DFT results

1. tetragonal La2Ir4SnAs3 [#115]: r2SCAN occupation n_5d per La atom 2.2, EF-referenced center of mass of the occupied La 5d partial DOS -2.91 eV, occupation n_4f per La atom 0.2, EF-referenced center of mass of the occupied La 4f partial DOS -2.03 eV, occupation n_5d per Ir atom 8.0, EF-referenced center of mass of the occupied Ir 5d partial DOS -3.07 eV
2. Cs2MnV2O6Br2 [Cmm2]: r²SCAN+U occupation n_2p per O atom 4.8, occupied O 2p band center relative to the valence band maximum -3.25 eV, occupation n_4p per Br atom 5.7, occupied Br 4p band center relative to the valence band maximum -1.21 eV
3. tetragonal LaZrZn2 [#123]: r2SCAN occupation n_3d per Zn atom 9.9, EF-referenced center of mass of the occupied Zn 3d partial DOS -7.22 eV
4. hexagonal Sc3Ni2PdSn3 [#189]: r2SCAN occupation n_5s per Sn atom 1.4, EF-referenced center of mass of the occupied Sn 5s partial DOS -8.23 eV, occupation n_5p per Sn atom 3.1, EF-referenced center of mass of the occupied Sn 5p partial DOS -3.30 eV
5. orthorhombic Fr2LiInAs2 [#72]: r²SCAN+rVV10 occupation n_5s per In atom 1.1, occupied In 5s band center relative to the valence band maximum -5.54 eV, occupation n_5p per In atom 1.8, occupation n_4s per As atom 1.7, occupied As 4s band center relative to the valence band maximum -9.65 eV, occupation n_4p per As atom 4.3
6. Li3Ce2MnS6 [C2/m]: r2SCAN occupation n_5d per Ce atom 2.0, occupation n_4f per Ce atom 1.1, EF-referenced center of mass of the occupied Ce 4f partial DOS -0.93 eV, occupation n_3d per Mn atom 5.3, EF-referenced center of mass of the occupied Mn 3d partial DOS -3.09 eV, occupation n_3p per S atom 4.8
7. tetragonal Ce2AsTe3 [#115]: r²SCAN+rVV10 occupation n_5d per Ce atom 2.1, occupation n_4f per Ce atom 1.2, EF-referenced center of mass of the occupied Ce 4f partial DOS -0.52 eV, occupation n_4s per As atom 1.8, EF-referenced center of mass of the occupied As 4s partial DOS -10.51 eV, occupation n_4p per As atom 3.5
8. RaLaCuS3 [Cmcm]: r²SCAN+rVV10 occupation n_5d per La atom 1.9, occupation n_4f per La atom 0.2, occupied La 4f band center relative to the valence band maximum -1.43 eV, occupation n_3d per Cu atom 9.8, occupied Cu 3d band center relative to the valence band maximum -1.46 eV, occupation n_3p per S atom 5.0
9. monoclinic K2TlBSe3 [#11]: r²SCAN+rVV10 occupation n_3p per K atom 6.0, occupied K 3p band center relative to the valence band maximum -13.60 eV, occupation n_6s per Tl atom 1.9, occupied Tl 6s band center relative to the valence band maximum -4.36 eV, occupation n_6p per Tl atom 1.1, occupation n_2p per B atom 2.3
10. Y3In3ZrSe8 [R-3m]: r²SCAN+rVV10 occupation n_4d per Y atom 1.8, occupation n_5s per In atom 1.8, occupied In 5s band center relative to the valence band maximum -3.78 eV, occupation n_5p per In atom 1.0, occupation n_4d per Zr atom 2.6, occupation n_4p per Se atom 4.6
11. tetragonal Mn4Ni15Ga [#123]: r2SCAN occupation n_3d per Mn atom 5.7, EF-referenced center of mass of the occupied Mn 3d partial DOS -2.52 eV, occupation n_3d per Ni atom 8.8, EF-referenced center of mass of the occupied Ni 3d partial DOS -2.08 eV, occupation n_4s per Ga atom 1.3, EF-referenced center of mass of the occupied Ga 4s partial DOS -7.55 eV
12. hexagonal Li2Ba2BiP [#187]: r²SCAN+rVV10 occupation n_5p per Ba atom 6.0, occupied Ba 5p band center relative to the valence band maximum -13.52 eV, occupation n_6s per Bi atom 1.8, occupied Bi 6s band center relative to the valence band maximum -9.80 eV, occupation n_6p per Bi atom 4.9, occupied Bi 6p band center relative to the valence band maximum -1.26 eV
13. 4Hb-TaS2 [P63/mmc]: r²SCAN+rVV10 occupation n_5d per Ta atom 3.8, occupation n_3p per S atom 4.4, EF-referenced center of mass of the occupied S 3p partial DOS -3.75 eV
14. cubic ScRhPdZn [#216]: r2SCAN occupation n_3d per Zn atom 10, EF-referenced center of mass of the occupied Zn 3d partial DOS -7.42 eV
15. rhombohedral TlLuSe2 [#166]: r²SCAN+rVV10 occupation n_4p per Se atom 4.6, occupied Se 4p band center relative to the valence band maximum -2.90 eV
16. tetragonal Cs2USeBr5 [#107]: r²SCAN+U occupation n_5p per Cs atom 6.0, occupied Cs 5p band center relative to the valence band maximum -7.40 eV, occupation n_6d per U atom 2.6, occupation n_5f per U atom 2.8, occupied U 5f band center relative to the valence band maximum -1.02 eV, occupation n_4p per Se atom 4.4
17. monoclinic BaAgAuSiTe4 [#5]: r²SCAN+rVV10 occupation n_3p per Si atom 2.5, occupation n_5s per Te atom 1.8, occupied Te 5s band center relative to the valence band maximum -11.71 eV, occupation n_5p per Te atom 4.6, occupied Te 5p band center relative to the valence band maximum -3.19 eV
18. rhombohedral ordered NiGa0.25Al0.75 [#146]: r2SCAN occupation n_3d per Ni atom 8.9, EF-referenced center of mass of the occupied Ni 3d partial DOS -2.05 eV, occupation n_4s per Ga atom 1.1, EF-referenced center of mass of the occupied Ga 4s partial DOS -7.22 eV, occupation n_4p per Ga atom 2.5, EF-referenced center of mass of the occupied Ga 4p partial DOS -4.10 eV
19. Lu5Y11O24 [P1]: r2SCAN occupation n_2p per O atom 4.9, occupied O 2p band center relative to the valence band maximum -1.65 eV
20. Y2MnIr4Ge3 [P-4m2]: r2SCAN occupation n_4d per Y atom 2.0, EF-referenced center of mass of the occupied Y 4d partial DOS -2.90 eV, occupation n_3d per Mn atom 5.6, EF-referenced center of mass of the occupied Mn 3d partial DOS -2.93 eV, occupation n_5d per Ir atom 8.1, EF-referenced center of mass of the occupied Ir 5d partial DOS -3.12 eV
21. hexagonal Y3Pd2Zn3 [#189]: r2SCAN occupation n_4d per Y atom 2.3, EF-referenced center of mass of the occupied Y 4d partial DOS -2.14 eV, occupation n_4d per Pd atom 9.3, EF-referenced center of mass of the occupied Pd 4d partial DOS -3.64 eV, occupation n_3d per Zn atom 10, EF-referenced center of mass of the occupied Zn 3d partial DOS -7.24 eV
22. monoclinic Rb3YNp2S6 [#12]: r²SCAN+rVV10 occupation n_4p per Rb atom 6.0, occupied Rb 4p band center relative to the valence band maximum -11.94 eV, occupation n_4d per Y atom 1.7, occupation n_6d per Np atom 1.9, occupation n_5f per Np atom 4.2, occupied Np 5f band center relative to the valence band maximum -0.70 eV
23. tetragonal NbPt2Cu [#139]: r2SCAN occupation n_4d per Nb atom 4.2, EF-referenced center of mass of the occupied Nb 4d partial DOS -3.59 eV, occupation n_5d per Pt atom 8.9, EF-referenced center of mass of the occupied Pt 5d partial DOS -4.43 eV, occupation n_3d per Cu atom 9.7, EF-referenced center of mass of the occupied Cu 3d partial DOS -3.29 eV
24. trigonal Tl2Ga2Sb2O7 [#164]: r2SCAN occupation n_2p per O atom 5.0, occupied O 2p band center relative to the valence band maximum -2.27 eV
25. orthorhombic ThP2 [#62]: r2SCAN occupation n_6d per Th atom 2.6, occupation n_5f per Th atom 0.6, EF-referenced center of mass of the occupied Th 5f partial DOS -1.73 eV, occupation n_3p per P atom 3.5, EF-referenced center of mass of the occupied P 3p partial DOS -2.56 eV
26. La2PdAl7 [P-4m2]: r2SCAN occupation n_5d per La atom 2.3, EF-referenced center of mass of the occupied La 5d partial DOS -2.20 eV, occupation n_4f per La atom 0.1, EF-referenced center of mass of the occupied La 4f partial DOS -1.67 eV, occupation n_4d per Pd atom 9.3, EF-referenced center of mass of the occupied Pd 4d partial DOS -3.41 eV
27. Cs2MnSiO4 [Cmc21]: r²SCAN+U occupation n_2p per O atom 5.3, occupied O 2p band center relative to the valence band maximum -3.01 eV
28. tetragonal LaMnCuGe2 [#119]: r2SCAN occupation n_3d per Cu atom 9.7, EF-referenced center of mass of the occupied Cu 3d partial DOS -3.37 eV, occupation n_4s per Ge atom 1.4, EF-referenced center of mass of the occupied Ge 4s partial DOS -9.06 eV, occupation n_4p per Ge atom 3.2, EF-referenced center of mass of the occupied Ge 4p partial DOS -3.07 eV
29. Y2Pd4InGa3 [P-4m2]: r2SCAN occupation n_4d per Y atom 1.8, EF-referenced center of mass of the occupied Y 4d partial DOS -2.45 eV, occupation n_4d per Pd atom 9.3, EF-referenced center of mass of the occupied Pd 4d partial DOS -3.55 eV, occupation n_5s per In atom 1.0, EF-referenced center of mass of the occupied In 5s partial DOS -6.12 eV
30. monoclinic CuMnBr6 [#12]: r²SCAN+U+rVV10 occupation n_3d per Cu atom 9.5, occupied Cu 3d band center relative to the valence band maximum -3.56 eV, occupation n_3d per Mn atom 5.2, occupied Mn 3d band center relative to the valence band maximum -4.24 eV, occupation n_4p per Br atom 5.3, occupied Br 4p band center relative to the valence band maximum -2.05 eV
31. tetragonal Zr2NbPt [#123]: r2SCAN occupation n_4d per Zr atom 3.0, EF-referenced center of mass of the occupied Zr 4d partial DOS -1.95 eV, occupation n_4d per Nb atom 4.5, EF-referenced center of mass of the occupied Nb 4d partial DOS -1.28 eV, occupation n_5d per Pt atom 8.8, EF-referenced center of mass of the occupied Pt 5d partial DOS -3.96 eV
32. NaNbB4 [P6/mmm]: r2SCAN occupation n_4d per Nb atom 3.9, EF-referenced center of mass of the occupied Nb 4d partial DOS -3.73 eV, occupation n_2p per B atom 2.5, EF-referenced center of mass of the occupied B 2p partial DOS -3.84 eV